reaction Ru(dmpd)2* → Ru(dmpd)* + dmpd* on Ru(10-15) precovered with 1.2 dmpd per nm², 1.69 nm² cell, dmpd: 2,4-dimethylpentadienyl by harmonic transition-state theory on RPBE//rev-vdW-DF2 (remark: an adsorbed state may be short-lived; a lower path may have been missed; the saddle is mainly another motion than the bond's breaking; may be too fast, as any rise to the separated fragments isn't counted; DFT didn't follow the whole path; the reactant is unbound in this method, so this means little) => log10 of the forward rate constant in s⁻¹ (200 °C) 11.2, log10 of the forward rate constant in s⁻¹ (300 °C) 11.6, log10 of the forward rate constant in s⁻¹ (400 °C) 12.0
H2* → 2 H* on NH-precovered Ir(111) (7.8 NH/nm²), 1.03 nm² cell by harmonic transition-state theory on r2SCAN+rVV10//rev-vdW-DF2 (remark: the same calculation in rev-vdW-DF2 missed its lab check on clean surfaces' barriers; the layer rearranges into a lower form than its reference; the layer has a lower arrangement that the search missed; the barrier may be too high, as the path starts above the reactants' lowest state; counts from the reactant's rearranged layer; the top may be too high, as its layer is in a higher form than the reactant's; the saddle is mainly another motion than the bond's breaking) => log10 of the forward rate constant in s⁻¹ (200 °C) 6.1, log10 of the forward rate constant in s⁻¹ (300 °C) 7.2, log10 of the forward rate constant in s⁻¹ (400 °C) 8.0